DFT results

Task: estimate the HSE result for diffusion of interstitial Co in monoclinic HfO2 (path: the lowest for long-range travel along one line, charge +2) (remark: a change of spin could lower the barrier; a rival form or path lies close; the supercell may bias an open shell's anisotropy; not checked against measurements).
Answer: strain derivative of the migration barrier for biaxial strain in the (001) plane (tensile positive) -59 meV/% and dE_m/dε (uniaxial stress ∥ [100], tensile ε > 0) -18 meV/%